Q: What does r2SCAN give for W-doped Σ5 (310)[001] symmetric tilt grain boundary of bcc Mo (energetically preferred site, 0.78 nm² of boundary area per solute atom)?
A: The closest W-Mo separation at the solute atom is 2.64 angstrom, the Bader charge of solute W is -0.16 e and the tungsten solute atomic volume from Voronoi analysis is 15.6 Å3.